First-principles data

Ce2Ir5B4 (Fmmm), 193Ir Mössbauer spectrum by r2SCAN meta-GGA → mean isomer shift against Ir metal 0.31 mm/s
TaW5 (Cmmm) by r2SCAN meta-GGA → elastic constant (C44) 131 GPa, elastic constant (C55) 160 GPa, elastic constant (C66) 130 GPa
CrP₂RbSSe₆ (C2) by r2SCAN+rVV10 → distance to the next valence band of its spin 0.08 eV
Y2Sn3Sb (I41/amd) by r2SCAN meta-GGA → mean Bader charge (Y) 1.59 e, mean Bader charge (Sn) -0.77 e, mean Bader charge (Sb) -0.86 e
Ba₂S₅Te₂ (P1̄) by r2SCAN+rVV10 → elastic constant (C44) 12.5 GPa, elastic constant (C55) 7.7 GPa, elastic constant (C66) 20.8 GPa, elastic constant (C14) 4.7 GPa, elastic constant (C15) 7.4 GPa, elastic constant (C16) -5.0 GPa
KGaSn2F8 (P-1) by r2SCAN meta-GGA → hole mass (at 6° from c) 1.0 m_e, hole mass (at 12° from the normal to the ac plane) 2.6 m_e, hole mass (at 11° from the normal to the bc plane) 5.7 m_e
Cl₆PaPb (C2/m) by r2SCAN+rVV10 → electrons per atom (filled shells, Pb 6s) 2.0, band centre from the valence band top (filled shells, Pb 6s) -8.14 eV, electrons per atom (filled shells, Pb 6p) 1.2, electrons per atom (filled shells, Pa 6d) 2.1, electrons per atom (filled shells, Pa 5f) 1.8, band centre from the valence band top (filled shells, Pa 5f) -1.56 eV
AlGd₂ (Pnma) by r2SCAN meta-GGA → plasma frequency 2.33 eV, rms Fermi velocity 2.70 ×10⁵ m/s, resistivity times mean free path 26.7 ×10⁻¹⁶ Ω m², lowest plasma frequency 2.26 eV, highest plasma frequency 2.44 eV, resistivity times mean free path along best axis 25.0 ×10⁻¹⁶ Ω m²
IrMgP (P2₁/c) by r2SCAN meta-GGA → interband ε2 (0.5 eV) 36, interband ε2 (0.75 eV) 25, interband ε2 (1 eV) 23, interband ε2 (1.25 eV) 17, interband ε2 (1.5 eV) 14, interband ε2 (2 eV) 17
Mn3Ni12Sb (P4/mmm) by r2SCAN meta-GGA → magnetic moment 1.09 μB per atom
Al₈Sr (I4/mmm) by r2SCAN meta-GGA → electrons per atom (filled shells, Al 3p) 2.1, band centre from the Fermi level (filled shells, Al 3p) -3.82 eV
Cu₃Sc₂Zn (P6₃/mmc) by r2SCAN meta-GGA → electrons per atom (filled shells, Sc 3d) 2.0, band centre from the Fermi level (filled shells, Sc 3d) -1.87 eV, electrons per atom (filled shells, Cu 3d) 9.7, band centre from the Fermi level (filled shells, Cu 3d) -3.29 eV, electrons per atom (filled shells, Zn 3d) 9.9, band centre from the Fermi level (filled shells, Zn 3d) -7.32 eV
AsCuSe₃Tl (P2₁/m) by r2SCAN+rVV10 → volume 24.0 Å³ per atom
BiO₂PaSr (I4mm) by r2SCAN meta-GGA → calculated band gap 0.24 eV
In₄IrPd₂ (I4/mmm) by r2SCAN meta-GGA → nearest neighbours (Ir–In) 2.79 Å, nearest neighbours (Pd–In) 2.79 Å
C₁₁H₁₃ClN₂O (P1̄) by r2SCAN+rVV10 → energy above hull 193 meV/atom, cohesive energy 4.78 eV/atom, density 1.43 g/cm³
KVO2(IO3)2·H2O (P212121) by HSE06 hybrid DFT → calculated band gap 4.49 eV
ScAuAl4Ge2 (R-3m) by r2SCAN meta-GGA → interband ε2 (3 eV) 16, interband ε2 (5 eV) 11
CmPoBr (P4/nmm) by HSE06 hybrid DFT → calculated least direct gap 0.66 eV
Al₂Pd₉Sc (P4/mmm) by r2SCAN meta-GGA → mean Bader charge (Sc) 1.66 e, mean Bader charge (Pd) -0.57 e, mean Bader charge (Al) 1.71 e
CoGaZr (P6̄2m) by r2SCAN meta-GGA → Curie Weiss temperature 96 K
AuPoRb₃ (P6₃/m) by r2SCAN+rVV10 → permittivity at 633 nm (ε1) 2.9, permittivity at 633 nm (ε2) 0.74
Ge₁₃Nd₃Rh₄ (Pm3̄n) by r2SCAN meta-GGA → nearest neighbours (Rh–Ge) 2.50 Å, nearest neighbours (Ge–Ge) 2.65 Å, nearest neighbours (Nd–Ge) 3.18 Å
O₅STe (P1̄) by r2SCAN+rVV10 → elastic constant (C24) 2.1 GPa, elastic constant (C25) -10.0 GPa, elastic constant (C26) 9.9 GPa, elastic constant (C34) 9.7 GPa, elastic constant (C35) -16.1 GPa, elastic constant (C36) -0.1 GPa